DFT results

* amorphous InGaZnO4 of low density (4.75 g/cm³), H atom (neighbours In at 1.75 Å (which has 4 O), Zn at 1.76 Å (3 O); nearest O at 2.73 and 2.77 Å; H at 2.00 Å) at an O vacancy holding two H (charge 0; as two H on metals; the missing O was bonded to 1 In, 1 Ga and 1 Zn; nearest metals Ga at 2.0 Å, Zn at 2.2 Å, In at 2.2 Å, Ga at 3.0 Å and Zn at 3.7 Å): r²SCAN (remark: such values missed their lab check, which had only other elements; a learned potential made the glass) quadrupolar coupling C_Q(²H) 0.063 MHz, EFG asymmetry parameter η 0.47